First-principles data

(100) NbPd2 surface (I4/mmm), slab thickness = 10.0 Å; r2SCAN+D3(BJ); N(E) within ~0.2 eV of EF: 1.045 states/eV per atom
(100) SrCu2AsSb surface (P4/nmm), slab thickness = 6.6 Å; DFT-PBEsol; N(E) within ~0.2 eV of EF: 0.458 states/eV per atom
(100) Ag2Sn surface (I4/mmm), slab thickness = 7.3 Å; r2SCAN+SOC; N(E) within ~0.2 eV of EF: 0.386 states/eV per atom
TaMoS3Se (Cm), atomically thin sheet, 1-layer slab; HISS; N(E) within ~0.2 eV of EF: 0.288 states/eV per atom
FeGa2Al6, (10-10) film, about 12 Å thick (on the ordered crystal's own axes); DFT-PBEsol; N(E) within ~0.2 eV of EF: 0.399 states/eV per atom; spin polarisation near the Fermi level: 1.63 %; largest local spin magnetic moment μ_spin: 0.603 μ_B
VW3N4 (Imm2); r2SCAN-L; N(E) within ~0.2 eV of EF: 0.528 states/eV per atom
WRuGe2 (Fm-3m), (110) surface, 4.3 Å film; DFT-HSE06 (remark: doubtful); N(E) within ~0.2 eV of EF: 0.428 states/eV per atom
Ta2Se (P4/nmm); r2SCAN+D3(BJ)+SOC; N(E) within ~0.2 eV of EF: 0.574 states/eV per atom
(100) CuAsSe surface (Pnma), slab thickness = 11.6 Å; vdW-DF2; N(E) within ~0.2 eV of EF: 0.067 states/eV per atom
(110) ZrIrCuAl surface (F-43m), slab thickness = 4.4 Å; DFT-PBEsol; N(E) within ~0.2 eV of EF: 1.068 states/eV per atom
(001) Pd3CuZn surface (Cmcm), slab thickness = 4.0 Å; DFT-PBEsol; N(E) within ~0.2 eV of EF: 0.792 states/eV per atom
(100) Ca6ZnGa surface (I4/mmm), slab thickness = 7.8 Å; DFT-r2SCAN; N(E) within ~0.2 eV of EF: 0.926 states/eV per atom
(100) BaAuZn2Si surface (I4mm), slab thickness = 8.8 Å; DFT-r2SCAN; N(E) within ~0.2 eV of EF: 0.438 states/eV per atom
(010) Fe2Pt2Pd5 surface (C2/m), slab thickness = 3.8 Å; DFT-HSE06; N(E) within ~0.2 eV of EF: 0.364 states/eV per atom; spin polarisation near the Fermi level: -9.34 %
(10-10) LaScPd2Ga2 surface (P-3m1), slab thickness = 3.8 Å; vdW-DF (remark: doubtful); N(E) within ~0.2 eV of EF: 1.206 states/eV per atom
(100) Sr2Pt2Al3 surface (C2/m), slab thickness = 9.7 Å; DFT-HSE06; N(E) within ~0.2 eV of EF: 0.363 states/eV per atom